First-principles data

Formula, Space group, System, Method, Remark, ²⁵Mg HFC principal component Aii (smallest in magnitude) [MHz], ²⁵Mg A-tensor eigenvalue ranked second by absolute value [MHz], ²⁵Mg principal hyperfine coupling constant of largest magnitude [MHz]
cubic magnesium oxide MgO, Fm-3m, "C_O center, charge +3, spin 1/2, about Cs symmetry, nucleus: Mg with 5 O at 1.88 to 2.32 Å and 1 C at 1.97 Å, 1.97 Å from the atom with the most spin", HSE06 hybrid DFT, this charge is never the stable one; the isotropic part lacks core polarization, -24.8, -24.8, -34.9
wurtzite GaN, P63mc, "Mg on Ga's site, charge 0, spin 1/2, about C1 symmetry, nucleus: Mg with 4 N at 2.03 to 2.05 Å, part of the defect, 2.05 Å from the atom with the most spin", HSE06 hybrid DFT, may not be the lowest state of this charge; the cell is far too small for this state; the isotropic part lacks core polarization, 1.90, 2.44, 2.46
beta-Si3N4, -, "Mg_Si-O_N complex, charge 0, spin 1/2, on the N site with 3 Si at a mean 1.74 Å, about C1 symmetry, nucleus: Mg with 3 N at 1.91 to 2.00 Å and 1 O at 1.96 Å, part of the defect, 2.0 Å from the atom with the most spin", HSE06 hybrid DFT, the isotropic part lacks core polarization, 2.77, 3.20, 3.40
c-Si, -, "Mg_Si center, charge 0, spin 1, about C3v symmetry, nucleus: Mg with 4 Si at 2.49 to 2.61 Å, part of the defect, 2.58 Å from the atom with the most spin", HSE06 hybrid DFT, the isotropic part lacks core polarization, 3.07, 3.07, 8.07